First-principles data

- YLaSi2 (Pmc21): r2SCAN+SOC heat of formation -0.82 eV atom⁻¹
- LaFBrI (R3m): vdW-DF-C09 heat of formation -3.15 eV atom⁻¹
- cubic antiperovskite Ca3GeO (Pm-3m): r²SCAN heat of formation -1.74 eV atom⁻¹
- V6CoPd (Pm-3): GGA-PBEsol heat of formation -0.18 eV atom⁻¹
- RbCdInF6 (P312): r2SCAN+D3(BJ)-ATM heat of formation -2.76 eV atom⁻¹
- Ti3RuCN3 (Pmm2): TM (remark: doubtful: it includes the strain energy of another functional's geometry) heat of formation -1.14 eV atom⁻¹
- Pt3B2 (R-3c): PET-OMAD-S (machine-learned potential) heat of formation -0.23 eV atom⁻¹
- NbTa3CN3 (P3m1): GGA-PBEsol heat of formation -1.08 eV atom⁻¹
- K3BrCl2F6 (C2/m): PET-MAD-S 1.6 (machine-learned potential) heat of formation -1.86 eV atom⁻¹
- Hg2Ge2P3Bi (C2): PBEsol+D3(BJ) heat of formation 0.12 eV atom⁻¹
- AuAgSn (Imm2): HSE (remark: doubtful: it relaxed to a cell whose proportions differ from the given one's by over 8%) heat of formation -0.06 eV atom⁻¹
- CsLaMo2O8 (P-3m1): BEEF-vdW heat of formation -2.56 eV atom⁻¹
- Ba2IrCu (R3m): mBEEF heat of formation -0.17 eV atom⁻¹
- Rb2Pt (Fm-3m): RPA@r2SCAN heat of formation -0.05 eV atom⁻¹
- RuNiAl2 (Fm-3m): PET-OMat-S (machine-learned potential) heat of formation -0.68 eV atom⁻¹
- Ta2HfC2Si (I4mm): WC (remark: doubtful: it includes the strain energy of another functional's geometry) heat of formation -0.37 eV atom⁻¹
- MnPt8 (I4/mmm): LDA (remark: doubtful: it includes the strain energy of another functional's geometry) heat of formation -0.10 eV atom⁻¹
- CsNa2BN2 (I4/mmm): HSE heat of formation -0.51 eV atom⁻¹
- In3PSb2 (P3m1): GGA-PBEsol heat of formation -0.06 eV atom⁻¹
- Sn4ZnTe5 (I4): LDA (remark: doubtful: it includes the strain energy of another functional's geometry) heat of formation -0.23 eV atom⁻¹
- MoWTi2Si4 (Pmm2): MS-PBEl (remark: doubtful: it includes the strain energy of another functional's geometry) heat of formation -0.27 eV atom⁻¹
- PbSi9 (Imm2): AM05 (remark: doubtful: it includes the strain energy of another functional's geometry) heat of formation 0.12 eV atom⁻¹
- LiCuAl2Se4 (I-42m): HSE heat of formation -1.01 eV atom⁻¹
- Ca2ZnO3 (Cmc21): GGA-PBEsol heat of formation -2.43 eV atom⁻¹
- BaPt3Si2 (P6/mmm): GGA-PBEsol heat of formation -0.81 eV atom⁻¹
- KTlZn2F6 (Fm-3m): PET-MAD-S 1.6 (machine-learned potential) heat of formation -2.62 eV atom⁻¹
- YTlSnI6 (P312): PET-OMat-S (machine-learned potential) heat of formation -1.10 eV atom⁻¹
- SrHN (I4mm): OFR2 heat of formation -0.77 eV atom⁻¹
- Y5N4 (R-3m): vdW-DF3-opt2 heat of formation -1.75 eV atom⁻¹
- In3As2Sb (Pmn21): revTPSS (remark: doubtful: it includes the strain energy of another functional's geometry) heat of formation -0.11 eV atom⁻¹
- Y2PdZnO6 (R-3): MACE-MPA-0+D3(BJ) (machine-learned potential) heat of formation -2.32 eV atom⁻¹
- SrCoSi6 (P4/mmm): PET-OMat-S (machine-learned potential) heat of formation -0.18 eV atom⁻¹